First-principles data

Compound, Symmetry, Case, experimental value, Method, Remark, Calculated smallest direct gap [eV]
Ti2SnO6, P-31m, "(10-10) surface, 13.0 Å film", -, DFT-PBEsol, -, 1.918
cubic Ra₂CaWO₆, "Fm3̄m, No. 225", "(110) surface, 12.0 Å thin film", -, DFT-PBEsol, doubtful: the cell isn't fully relaxed, 2.757
GeO2, -, "(001) film, about 10 Å thick, with Se for the outermost O", -, hybrid DFT (HSE06), -, 2.995
Ba2SrSb2, P-3m1, "(11-20) surface, 8.6 Å film", -, hybrid DFT (HSE06), -, 0.884
monoclinic strontium pyroniobate (Sr₂Nb₂O₇), "C2/m, No. 12", "(110) surface, 11.2 Å thin film", "bulk Sr2Nb2O7 (layered perovskite, Cmc21): band gap 3.9 eV", HSE03, -, 5.436
rhombohedral KNCO, "R3m, No. 160", "(112̄0) surface, 10.4 Å thin film", -, HISS, -, 6.192
Ca2MgSbBi, Cmc21, "(100) surface, 9.4 Å film", -, N12-SX, -, 0.758
monoclinic Pd₃NiSe₈, "C2/m, No. 12", "2D sheet, 1 layer thick", -, HSE06+D3(BJ), -, 1.487
monoclinic Ga₂Al₂NP₃, "Cm, No. 8", "(010) surface, 9.1 Å thin film", -, HISS, -, 2.148
monoclinic CsTlTeSe₂, "C2/m, No. 12", "(010) surface, 8.1 Å thin film", -, hybrid DFT (HSE06), -, 0.633
orthorhombic CsPO₂H₂, "Pnma, No. 62", -, -, WC, -, 5.260
monoclinic Pt₂STe₃, "C2/m, No. 12", "2D sheet, number of layers: 2", -, HSE06+D3(BJ), -, 0.911